DFT results

compound	case	method	remark	result
Sc-doped Σ17(410)[001] symmetric tilt grain boundary in fcc Cu	solute coverage of one atom per 0.79 nm²	RPBE	only its sign in r2SCAN was checked against measurements	Δ(2γ_int) per solute atom in the Rice-Wang model, solute at its most stable site on either fracture surface (negative = embrittling) 0.85 eV
interstitial H near the interfaces of the Si(001)/SiO₂/ZrO₂ stack	interface 2 (first one between SiO₂ and ZrO₂), 0.7 Å into a-SiO₂, bonded to 1 O (charge +1) or 1 Zr (charge -1)	DFT (r2SCAN)	one site in one model; the H stays a proton, with its electrons on the stack's own atoms; its depth differs with its charge; the same calculation in HSE06 missed its lab check	U_eff (q = 0) -3.82 eV
an extra Rh atom in borosilicate glass with four B to 15 Si	charge +3, mean over cells' lowest sites	DFT (r2SCAN)	this method missed its lab check; the glass is a bond-switching model	shortest interatomic distance from Rh 2.05 angstrom
amorphous oxide of Ga and Zn in the atomic ratio 1:1	Ga atom (bonded to 4 O; 3.26 Å from the defect) at an O vacancy (charge 0; the missing O was bonded to 4 Zn; nearest metals Zn at 1.8 Å, Zn at 1.8 Å, Zn at 1.9 Å, Zn at 3.0 Å and Ga at 3.3 Å)	HSE06 on r2SCAN geometries	such values missed their lab check; a learned potential made the glass	⁷¹Ga quadrupole coupling constant (C_Q) -10.4 MHz